Calculated properties

AgCa$_{2}$I$_{6}$Li [R3] was studied in PBEsol0+SOC, where its calculated smallest valence-to-conduction band gap at the same k-point equals 4.611 eV.